Task: estimate the hybrid DFT (HSE06) result for the orthorhombic Co1 Ir3 Si2 (110) surface in No. 26 (6.9 Å thick film).
Answer: computed bandgap energy 0.00 eV

Q: What does hybrid DFT (HSE06) give for the point defect Ru_Ga in B1 GaN (1 out of 16) (remark: doubtful)?
A: The computed largest Eg near the Fermi energy is 0.734 eV.
Experiment gives undoped GaN (adamantine) a band gap of 3.4 eV (300 K).

Q: What does DFT (PBEsol) give for the point defect Br_Te in trigonal Ca2 Cl2 Te1 in No. 164 (1 out of 6)?
A: The substitution energy E_sub is 0.60 eV.

Task: estimate the HSE12 result for monoclinic ordered PtSe1.5Te0.5 in No. 10.
Answer: average DOS within approximately ±0.4 eV of the Fermi level 0.158 states/eV per atom

Task: estimate the DFT (PBEsol) result for the point defect Ti_Zr in hexagonal Al3 Hf2 Zr2 in No. 191 (1 out of 12).
Answer: substitution energy E_sub 0.54 eV

Task: estimate the rVV10 result for a 2D sheet of monoclinic Si1 Te1 in No. 5 (3 layers thick).
Answer: EA 4.05 eV

Q: What does DFT-LDA give for a 2D sheet of rhombohedral CrCl3 (number of layers: 1)?
A: The largest local magnetic moment (spin contribution) is 2.696 μ_B.

Q: What does DFT (PBEsol) give for a neutral Mg vacancy in MgBe2N2 in P-3m1 (45-atom cell) (remark: doubtful: the moment doesn't fit the electron count, so bands are partly filled on this k-mesh)?
A: The net spin magnetisation per cell is 0.591 μ_B and the largest local magnetic moment (spin contribution) is 0.029 μ_B.

Task: estimate the r²SCAN+D3(BJ) result for the point defect Au_V in orthorhombic Se1 V1 in No. 63 (1 out of 16) (remark: doubtful: it includes the strain energy of another functional's geometry).
Answer: substitution energy E_sub 2.94 eV

Q: What does hybrid DFT (HSE06) give for the point defect Fe_Rh (13-fold site) in tetragonal Al2 Mo1 Rh3 in No. 123 (1 out of 12)?
A: The substitution energy E_sub is 2.18 eV.

Task: estimate the MS-B86bl result for the point defect Ga_P⁰ (next to 3 B) in monoclinic B3 Ga1 N2 P2 in No. 8 (relative to the pure elements, supercell of 32 atoms) (remark: doubtful: it includes the strain energy of another functional's geometry).
Answer: formation enthalpy 1.43 eV

Task: estimate the DFT (r2SCAN) result for tetragonal Nb4 Ni1 Pt1 in No. 99.
Answer: bulk modulus K 198 GPa